DFT results

Within HSE06 on r²SCAN geometries, an O atom (bonded to 3 Ga at 1.88 to 1.94 Å) in amorphous InGaZnO4 (non-defective cell, melt-quench realization 7) (remark: such values missed their lab check; a learned potential made the glass) is found to have a quadrupole coupling C_Q of ¹⁷O of 6.36 MHz.